First-principles data

Calculations on a Ca–Ca defect pair (Ca_Al–Ca_Al) in α-Al2O3 [R-3c, rhombohedral] (-1 charge state, S = 1/2, symmetry close to C1) with PBEsol on HSE06 geometries yield a N↑ − N↓ summed over all Al atoms of 0.00 electrons, a N↑ − N↓ summed over all Ca atoms of 0.02 electrons and a N↑ − N↓ summed over all O atoms of 0.99 electrons.

With DD-PBE0 on HSE06 geometries, we obtain for a Ti–Y defect pair (Ti_Al–Y_Al) in wurtzite AlN (q = -1, S = 1, approx. Cs point group) a N↑ − N↓ summed over all Al atoms of 0.18 electrons, a N↑ − N↓ summed over all N atoms of 0.26 electrons, a N↑ − N↓ summed over all Ti atoms of 1.50 electrons and a N↑ − N↓ summed over all Y atoms of 0.06 electrons.